{"compound": "Pt4SeS7", "system": "2D form, biaxial strain ε_∥ = +2%", "method": "r2SCAN", "mean electron mass [electron masses]": 0.56}
{"compound": "monoclinic MnFeCo2", "space_group": "P2/m, monoclinic", "system": "(010) in-plane biaxial strain of +2.4%", "method": "PBEsol", "volume [Å³ per atom]": 11.3}